First-principles data

rev-vdW-DF2 gives S/Nb(110) (S at 1.6 at./nm², strongest binding site) a height of S above the clean surface's top atoms of 1.70 Å, a distance from S to the nearest Nb of 2.43 Å and a Bader charge of S of -1.01 e.
rev-vdW-DF2 predicts that the transition state for diffusion of S into the N-terminated ε-TaN(10-11) surface (1.2 S atoms/nm², between its most stable site on the surface and that 2.15 to 4.3 Å deep) (remark: the saddle leads to a state with a displaced host atom) has a height of S above the clean surface's top atoms of -4.16 Å, a distance from S to the nearest Ta of 2.28 Å, a distance from S to the nearest N of 2.42 Å and a Bader charge of S of -0.80 e.